Calculations on the reaction SiH2Cl2* → SiHCl2* + H* on Si-terminated CoSi2(111) precovered with 1.8 PF3 per nm² (1.12 nm² cell) with r2SCAN+rVV10//rev-vdW-DF2 (remark: not checked against measurements) yield a reaction energy (each species adsorbed separately) of -1.19 eV.
Calculations on the reaction N2O* → N2* + O* on Rh(111) precovered with 1.3 hfac per nm² (1.57 nm² cell, hfac: hexafluoroacetylacetonate) with r2SCAN+rVV10//rev-vdW-DF2 (remark: not checked against measurements; the slab's lower magnetic state isn't used) yield a reaction energy (each species adsorbed separately) of -2.83 eV.